W$_\text{Hf}$-H$_\text{i}$ in HfO$_{4}$Zr [Pc] (polar orthorhombic phase, Hf and Zr in alternate (001) planes, charge -2, spin 1/2, about C1 symmetry, nucleus: Hf with 7 O at 2.03 to 2.31 Å, 3.83 Å from the atom with the most spin) was studied in r²SCAN on HSE06 geometries (remark: hardly checked against measurements for such a metal; the isotropic part lacks core polarization), where its isotropic ¹⁷⁷Hf hyperfine coupling a equals 2.77 MHz and its axial ¹⁷⁷Hf hyperfine coupling b (A∥ = a + 2b) equals 0.11 MHz.

Si$_\text{Hf}$-Y$_\text{Hf}$ in monoclinic HfO$_{2}$ (charge 0, spin 1/2, about C1 symmetry, nucleus: Hf with 7 O at 2.01 to 2.27 Å, 2.12 Å from the atom with the most spin) was studied in PBEsol on HSE06 geometries (remark: a lower, rearranged state exists; the isotropic part lacks core polarization), where its isotropic ¹⁷⁷Hf hyperfine coupling a equals -15.0 MHz and its axial ¹⁷⁷Hf hyperfine coupling b (A∥ = a + 2b) equals 0.65 MHz.